MgHg2Se2S (space group #36)
functional: the study of doping limits (r²SCAN+rVV10, against HSE06's band edges)
n-type doping limit below the CBM: -0.45 eV
p-type doping limit relative to the valence band maximum: 0.22 eV
larger of the n-type and p-type doping limits: 0.22 eV

GdBiCr2O8 (space group #119), (310) face
functional: r²SCAN+rVV10
surface energy: 0.69 J m⁻²

Ti3P (space group #63)
functional: r2SCAN
calculated energy gap: 0.00 eV

TlAsSe2 (space group #14)
functional: r2SCAN
magnetic moment: 0.00 μB/atom